DFT results

AlMeCl2 adsorbed on bare NiSi(010), in the setting Pnma, whose b is the shortest axis, coverage 0.89 per nm², intact by rev-vdW-DF2 (remark: may include a relaxation of the slab itself; the thin slab distorts; the surface is metastable, as it has a lower form; at best metastable, as a reacted form is lower in r2SCAN+rVV10) -> length of the shortest adsorbate-to-surface Cl-Ni bond 2.40 Å